Cu3Ag (space group P4/mmm)
functional: r2SCAN
phonon cutoff energy: 30 meV